Simulation summary

compound, symmetry, method, result
cubic KTe2O6, No. 227, MACE-MPA-0 (machine-learned potential), GH 48.58 GPa; VRH Young's modulus 125.0 GPa; single-crystal elastic constant C11 159.6 GPa; single-crystal elastic constant C12 66.13 GPa; single-crystal elastic constant C44 49.84 GPa; Voigt-Reuss-Hill Poisson ratio ν_VRH 0.286
NaLaZr2O6, P4/mmm, MACE-MPA-0 (machine-learned potential), GH 69.29 GPa; VRH Young's modulus 182.5 GPa; single-crystal elastic constant C11 295.8 GPa; single-crystal elastic constant C12 82.22 GPa; single-crystal elastic constant C13 105.7 GPa; single-crystal elastic constant C33 322.4 GPa